First-principles data

Calculations on arsenic at the sulfur position in Y<sub>2</sub>S<sub>2</sub>Se (space group Immm, orthorhombic) (substituted fraction x = 1/14) with HISS yield a computed gap between filled and empty levels of 1.374 eV, a net spin moment of the cell of 1 μB and a largest spin moment on one atom of 0.525 μB.
With DFT-PBEsol, we obtain for Sn substituting for Ga (next to 4 As) in In3Ga2P2As3 (space group Imm2) (1 in 6) a computed gap between filled and empty levels of 0.000 eV.
With DFT-HSE06, we obtain for S substituting for Te (site 4 of 4) in Mo3VSe4Te4 (space group P3m1) (25% S) a computed gap between filled and empty levels of 0.157 eV, a net spin moment of the cell of 1 μB and a largest spin moment on one atom of 1.237 μB.
With HISS, we obtain for germanium at the titanium position in Ti<sub>3</sub>Al (trititanium aluminide) (space group P6<sub>3</sub>/mmc, hexagonal) (substituted fraction x = 1/18) a computed gap between filled and empty levels of 0.166 eV.
Calculations on CuSiO<sub>3</sub> (copper metasilicate) (space group Pmma, orthorhombic) with DFT-PBEsol (remark: not the ground state) yield a computed gap between filled and empty levels of 1.580 eV.
With DFT-HSE06, we obtain for the neutral sulfur vacancy (2-fold site) in Bi<sub>2</sub>S<sub>3</sub> (bismuth trisulfide) (space group P-1, triclinic) (30-atom supercell) a computed gap between filled and empty levels of 0.686 eV.
With r2SCAN+D3(BJ)-ATM, we obtain for tin at the cadmium position in wurtzite cadmium(II) sulfide (substituted fraction x = 1/24) a computed gap between filled and empty levels of 0.848 eV.
With DFT-HSE06, we obtain for manganese at the tantalum position in TaP (tantalum phosphide) (space group I4<sub>1</sub>md, tetragonal) (substituted fraction x = 1/18) (remark: doubtful: the moment doesn't fit the electron count, so bands are partly filled on this k-mesh) a computed gap between filled and empty levels of 0.000 eV, a net spin moment of the cell of 2.5 μB and a largest spin moment on one atom of 3.856 μB.
Calculations on phosphorus at the carbon position (site 2 of 2) in AgC<sub>2</sub>O<sub>2</sub> (space group P2<sub>1</sub>/c, monoclinic) (6.25% P-doped) with DFT-r2SCAN yield a computed gap between filled and empty levels of 0.820 eV.
With DFT-HSE06, we obtain for vanadium at the cadmium position in stannite CCdTS (space group I-42m, tetragonal) (substituted fraction x = 1/4) a computed gap between filled and empty levels of 0.000 eV.
Calculations on chlorine at the oxygen position in VOF<sub>2</sub> (vanadyl difluoride) (space group Pnn2, orthorhombic) (substituted fraction x = 1/8) with optPBE-vdW yield a computed gap between filled and empty levels of 0.047 eV.
Calculations on the neutral nickel vacancy in beta-UNiO<sub>4</sub> (24-atom supercell) with DFT-PBEsol yield a computed gap between filled and empty levels of 0.000 eV.
With r2SCAN+D3(BJ)-ATM, we obtain for a neutral Se-on-Te antisite (site 1 of 2) in Te3Se4 (space group C2/m) (35-atom cell) a computed gap between filled and empty levels of 0.086 eV.
Calculations on antimony at the zinc position (4-fold site) in Zn<sub>4</sub>As<sub>2</sub>Se (space group Cmcm, orthorhombic) (substituted fraction x = 1/16) with DFT-PBEsol (remark: doubtful: the moment doesn't fit the electron count, so bands are partly filled on this k-mesh) yield a computed gap between filled and empty levels of 0.000 eV.
Calculations on the neutral silicon vacancy (next to 4 Si) in Ge<sub>3</sub>Si<sub>5</sub> (space group I-42m, tetragonal) (64-atom supercell) with TPSS yield a computed gap between filled and empty levels of 0.000 eV.
With DFT-HSE06, we obtain for the neutral boron vacancy (next to 1 As and 3 Sb) in B<sub>5</sub>PAs<sub>3</sub>Sb (space group R3m, rhombohedral) (40-atom supercell) a computed gap between filled and empty levels of 0.000 eV.
Calculations on neutral cadmium on the tellurium site (site 2 of 7) in Cd<sub>6</sub>HgTe<sub>7</sub> (space group R3m, rhombohedral) (42-atom supercell) with DFT-HSE06 yield a computed gap between filled and empty levels of 0.048 eV, a net spin moment of the cell of 0.000 μB and a largest spin moment on one atom of 0.000 μB.
Calculations on a neutral manganese-site vacancy (VMn) in orthorhombic manganese(II) tungstate (space group No. 63) (36-atom cell) with DSH (remark: not the ground state; doubtful: the k-mesh, or the interpolation on it, may be too coarse) yield a computed gap between filled and empty levels of 0.674 eV.
Calculations on a neutral O interstitial in AuRhO2 (space group P63/mmc) (32-atom cell) with DFT-PBEsol yield a computed gap between filled and empty levels of 0.000 eV.
Calculations on P substituting for O (3-fold site) in fergusonite LuNbO4 (space group C2/c) (1 in 16) with SCAN+rVV10 yield a computed gap between filled and empty levels of 0.738 eV.
Calculations on the neutral selenium vacancy (site 1 of 3) in a sheet of Hf<sub>2</sub>Pt<sub>3</sub>S<sub>7</sub>Se<sub>3</sub> (30-atom supercell) with DFT-HSE06 yield a computed gap between filled and empty levels of 1.203 eV.
Calculations on CdHg<sub>2</sub>Te<sub>3</sub> (space group Pmm2, orthorhombic) with DFT-r2SCAN yield a computed gap between filled and empty levels of 0.000 eV.
Calculations on germanium at the gallium position in chalcopyrite copper gallium telluride (25% Ge-doped) with vdW-DF3-opt2 yield a computed gap between filled and empty levels of 0.000 eV.
Calculations on zirconium at the molybdenum position in rocksaline MgMoN<sub>2</sub> (substituted fraction x = 1/8) with BEEF-vdW yield a computed gap between filled and empty levels of 0.000 eV.
Calculations on gallium at the tin position (next to 1 C) in Sn<sub>3</sub>Si<sub>5</sub>C<sub>2</sub>Ge<sub>6</sub> (space group P1, triclinic) (substituted fraction x = 1/6) with DFT-HSE06 yield a computed gap between filled and empty levels of 0.000 eV.
Calculations on a neutral I vacancy (site 1 of 2) in CoI3 (space group C2/m) (32-atom cell) with r2SCAN+rVV10 yield a computed gap between filled and empty levels of 0.056 eV.
With vdW-DF-cx, we obtain for the neutral antimony vacancy (next to 3 Ga and 1 In) in In<sub>2</sub>Ga<sub>3</sub>PSb<sub>4</sub> (space group Cm, monoclinic) (30-atom supercell) (remark: doubtful: the moment doesn't fit the electron count, so bands are partly filled on this k-mesh) a computed gap between filled and empty levels of 0.000 eV.
Calculations on tin at the antimony position in In<sub>4</sub>P<sub>2</sub>AsSb (space group P-4m2, tetragonal) (substituted fraction x = 1/4) with DFT-HSE06 yield a computed gap between filled and empty levels of 0.000 eV and a largest spin moment on one atom of 0.236 μB.
Calculations on the neutral bismuth vacancy in Ca<sub>3</sub>Bi<sub>2</sub>Sb (space group P-31m, trigonal) (36-atom supercell) with DFT-HSE06 yield a computed gap between filled and empty levels of 0.000 eV.
With vdW-DF2, we obtain for neutral gallium on the tin site in Fe<sub>3</sub>GaSn<sub>2</sub> (space group P6/mmm, hexagonal) (36-atom supercell) a computed gap between filled and empty levels of 0.000 eV.
Calculations on hafnium at the tantalum position in SrTa<sub>2</sub>O<sub>6</sub> (strontium metatantalate) (space group P4/mmm, tetragonal) (substituted fraction x = 1/8) with DFT-HSE06 yield a computed gap between filled and empty levels of 0.000 eV.
With r2SCAN+D3(BJ), we obtain for neutral arsenic on the zinc site in CaZnAsH (space group R-3m, rhombohedral) (56-atom supercell) a computed gap between filled and empty levels of 0.328 eV.